DFT results

## ordered NbAs<sub>0.25</sub>P<sub>0.75</sub> (Cm), -0.8% biaxial strain in the (100) plane
DFT-PBE results
d<sub>max</sub> from P to its first coordination shell: 2.562 angstrom
lattice strain perpendicular to the (100) planes: 0.787 %

## Sc<sub>3</sub>RuIr<sub>2</sub>P<sub>3</sub> (Amm2), +1% biaxial strain in the (010) plane
DFT-PBEsol results
d<sub>max</sub> from P to its first coordination shell: 2.724 angstrom
lattice strain perpendicular to the (010) planes: -0.680 %

## ordered Ta<sub>0.5</sub>Nb<sub>0.5</sub>P (Imm2), +2.25% uniaxial strain along [010]
DFT-PBE results
d<sub>max</sub> from P to its first coordination shell: 2.557 angstrom
avg. transverse strain ε<sub>T</sub>: -0.717 %

## Ga4P2SbAs (Cm), +1.2% biaxial strain in the (001) plane
DFT-PBEsol results
d<sub>max</sub> from P to its first coordination shell: 2.445 angstrom
lattice strain perpendicular to the (001) planes: -0.872 %

## nickel phosphorus trisulfide (C2/m), +0.5% biaxial strain in the (001) plane
r²SCAN+rVV10 results
d<sub>max</sub> from P to its first coordination shell: 2.159 angstrom
lattice strain perpendicular to the (001) planes: -0.189 %

## AlB<sub>5</sub>N<sub>3</sub>P<sub>3</sub> (Amm2), at 6 GPa
PBE+D3(BJ) results
d<sub>max</sub> from P to its first coordination shell: 1.892 angstrom
ΔV/V: -9.488 %

## AlSbP<sub>2</sub>Br<sub>2</sub> (P2/m), at 2 GPa
DFT-PBEsol results
d<sub>max</sub> from P to its first coordination shell: 2.115 angstrom
ΔV/V: -4.452 %

## GaAlAsP (Pmm2), at 3 GPa
DFT-PBEsol results
d<sub>max</sub> from P to its first coordination shell: 2.352 angstrom
ΔV/V: -3.492 %

## In5Al2PAs6 (Imm2), -1% biaxial strain in the (001) plane
DFT-PBEsol results
d<sub>max</sub> from P to its first coordination shell: 2.549 angstrom
lattice strain perpendicular to the (001) planes: 1.097 %

## Sr<sub>4</sub>In<sub>2</sub>PN (Amm2)
DFT-PBE results
d<sub>max</sub> from P to its first coordination shell: 3.011 angstrom

## ordered InP<sub>0.25</sub>As<sub>0.75</sub> (Pmm2)
DFT-PBE results
d<sub>max</sub> from P to its first coordination shell: 2.611 angstrom

## CoWP (Pnma), -0.5% biaxial strain in the (001) plane
DFT-PBE results
d<sub>max</sub> from P to its first coordination shell: 2.617 angstrom
lattice strain perpendicular to the (001) planes: 0.416 %

## monoclinic tungsten diphosphide, +0.8% uniaxial strain along [010]
DFT-PBEsol results
d<sub>max</sub> from P to its first coordination shell: 2.768 angstrom
avg. transverse strain ε<sub>T</sub>: -0.131 %

## In<sub>5</sub>GaAs<sub>2</sub>P<sub>4</sub> (P1)
DFT-PBEsol results
d<sub>max</sub> from P to its first coordination shell: 2.565 angstrom

## Zn<sub>3</sub>P<sub>2</sub>O<sub>8</sub> (C2/c), -1.2% uniaxial strain along [001]
DFT-PBE results
d<sub>max</sub> from P to its first coordination shell: 1.581 angstrom
avg. transverse strain ε<sub>T</sub>: 0.292 %

## ZnP2O6 (Cc), +1% uniaxial strain along [010]
DFT-PBEsol results
d<sub>max</sub> from P to its first coordination shell: 1.614 angstrom
avg. transverse strain ε<sub>T</sub>: -0.208 %